Crystal; Symmetry; Case; Method; Ionization energy (HSE06) [eV]; Electron affinity (EA) from the HSE06 hybrid functional [eV]
NaSbO2; C2/c; (010) surface, against: water; HSE06, with the vacuum from r²SCAN; 5.03; 2.67
Nb4O5I10; C2; (001) surface, against: water; HSE06, with the vacuum from r²SCAN+rVV10; 6.16; 4.75